DFT results

At the SG4 level, Sr₃BiBr₃ (space group Pm-3m) shows a C44 of 10.58 GPa, a ν_H of 0.244, a speed of sound (longitudinal, polycrystalline) of 3.282 km/s, a transverse elastic wave velocity in the polycrystal of 1.910 km/s and a Debye characteristic temperature from elastic data of 188.1 K.

At the HSE06 hybrid DFT level, RbClF (space group I4/mmm) shows a calculated bandgap of 4.8 eV.